First-principles data

- Sc3Au2Cu (101) (P4/mmm), 12.6 Å thick film: DFT-PBEsol specific surface energy 1.59 J/m2
- ordered W0.75Mo0.25 (100) (I4/mmm), 4.5 Å thick film: DFT-PBEsol specific surface energy 3.31 J/m2
- SrLaCo (001) (Cmcm), 9.8 Å thick film: DFT-HSE06 (remark: doubtful: it includes the strain energy of another functional's geometry) specific surface energy 0.48 J/m2
- Ba3MgAg2 (110) (P4/mmm), 8.6 Å thick film: r²SCAN+SOC (remark: doubtful: it includes the strain energy of another functional's geometry) specific surface energy 0.44 J/m2
- Au2Ag (100) (Cmcm), 10.2 Å thick film: DFT-r2SCAN specific surface energy 1.04 J/m2
- YAuO2 (10-10) (P6_3/mmc), 9.2 Å thick film: DFT-r2SCAN specific surface energy 0.82 J/m2
- YbAg2Si2 (100) (I4/mmm), 6.2 Å thick film: HISS (remark: doubtful: it includes the strain energy of another functional's geometry) specific surface energy 1.20 J/m2
- Ti5Ru (10-10) (P6_3/mmc), 9.4 Å thick film: PET-OMat-S (machine-learned potential) specific surface energy 1.58 J/m2
- BaIr2As2 (100) (I4/mmm), 8.1 Å thick film: optB88-vdW (remark: doubtful: it includes the strain energy of another functional's geometry) specific surface energy 1.07 J/m2
- Ba3Sr (P-6m2), (11-20) surface, 8.6 Å film: DFT-PBEsol specific surface energy 0.38 J/m2
- Cd4HgS4Te (Cm), (010) surface, 4.2 Å film: DFT-r2SCAN specific surface energy 0.30 J/m2
- Co3Pt3Ni2 (Immm), (100) surface, 9.1 Å film: PET-OMat-S (machine-learned potential) specific surface energy 2.24 J/m2
- Al2WO6 (P-31m), (11-20) surface, 9.5 Å film: DFT-r2SCAN specific surface energy 1.50 J/m2
- K2NaCdF6 (100) (I4/m), 9.0 Å thick film: r²SCAN+SOC (remark: doubtful: it includes the strain energy of another functional's geometry) specific surface energy 0.43 J/m2
- La6RhCo2 (11-20) (P-31m), 13.9 Å thick film: DFT-r2SCAN specific surface energy 0.85 J/m2
- Mg4Pt2PdAu (10-10) (R-3m), 3.9 Å thick film: DFT-r2SCAN specific surface energy 1.34 J/m2
- Cs2InBiI6 (R-3), (10-10) surface, 10.2 Å film: PBEsol+D3 (remark: doubtful: it includes the strain energy of another functional's geometry) specific surface energy 0.22 J/m2
- BaCaSb (100) (P4/nmm), 4.9 Å thick film: DFT-PBEsol specific surface energy 0.43 J/m2
- AuSn2Bi (R3m), (11-20) surface, 4.3 Å film: MACE-MPA-0 (machine-learned potential) specific surface energy 0.30 J/m2
- Ca4La2As3O2 (101) (I4/mmm), 8.9 Å thick film: SevenNet-0 (machine-learned potential) specific surface energy 0.51 J/m2
- CrTaC2 (110) (P4/mmm), 10.8 Å thick film: r²SCAN+SOC (remark: doubtful: it includes the strain energy of another functional's geometry) specific surface energy 1.78 J/m2
- CsBeF3 (100) (P2_12_12_1), 9.6 Å thick film: r²SCAN-L (remark: doubtful: it includes the strain energy of another functional's geometry) specific surface energy 0.29 J/m2
- Sc4ZrRu5 (P4/mmm), (110) surface, 6.8 Å film: MACE-MPA-0 (machine-learned potential) specific surface energy 1.92 J/m2
- ScTaCo2Bi2 (100) (Pmn2_1), 4.3 Å thick film: r²SCAN+rVV10 specific surface energy 1.65 J/m2
- TaV5C6 (010) (C2/m), 13.3 Å thick film: r²SCAN+D3(BJ) specific surface energy 3.71 J/m2
- CaRh2GaGe (I4mm), (100) surface, 10.4 Å film: MACE-MPA-0 (machine-learned potential) specific surface energy 1.26 J/m2
- Sc2NiAg (110) (P4/mmm), 6.7 Å thick film: BEEF-vdW (remark: doubtful: it includes the strain energy of another functional's geometry) specific surface energy 1.19 J/m2
- Mg8Au3Sn2 (010) (Cmmm), 13.7 Å thick film: DFT-PBEsol specific surface energy 0.85 J/m2
- Ta2Co3Sn (P63/mmc), (10-10) surface, 8.6 Å film: DFT-r2SCAN specific surface energy 2.92 J/m2
- Pu (010) (Fddd), 6.9 Å thick film: r²SCAN+SOC (remark: doubtful: it includes the strain energy of another functional's geometry) specific surface energy 1.90 J/m2
- CoCr2Se4 (C2/m), (110) surface, 6.8 Å film: DFT-PBEsol (remark: doubtful) specific surface energy 0.73 J/m2
- NbNi2Sn (110) (Fm-3m), 8.7 Å thick film: DFT (LDA) (remark: doubtful: it includes the strain energy of another functional's geometry) specific surface energy 1.66 J/m2